Computed values

[PBE0-D3(BJ)//ωB97X-D3(BJ)] gas-phase dissociative ionization e⁻ + GaCl2(NEtMe) → GaCl(NEtMe)⁺ + Cl + 2 e⁻ (remark: not checked against measurements): reaction threshold energy from thermochemistry at 0 K = 11.21 eV
[B2GP-PLYP-D3(BJ)//ωB97X-D3(BJ)] the gas-phase dissociative ionization e⁻ + MoOBr2 → MoBr2⁺ + O + 2 e⁻ (remark: not checked against measurements): reaction threshold energy from thermochemistry at 0 K = 15.21 eV
[r²SCAN-D4//ωB97X-D3(BJ)] dissociative ionization of gaseous CHF₂CH₂ into CHF₂CH + H⁺ + 2 e⁻ by electron impact, parent molecule: 2,2-difluoroethyl radical (remark: not checked against measurements): reaction threshold energy from thermochemistry at 0 K = 18.21 eV
[ωB97M-V//ωB97X-D3(BJ)] gas-phase dissociative electron attachment e⁻ + InH2(tBu) → InH2⁻ + tBu (remark: not checked against measurements): reaction threshold energy from thermochemistry at 0 K = 0.85 eV